## subsurface interstitial C under the ferromagnetic Ni(111) surface, 2.1 C atoms/nm², most stable site 2.15 to 4.3 Å deep
rev-vdW-DF2 results
maximal displacement magnitude among host atoms: 0.14 angstrom
host-lattice strain energy: 0.41 eV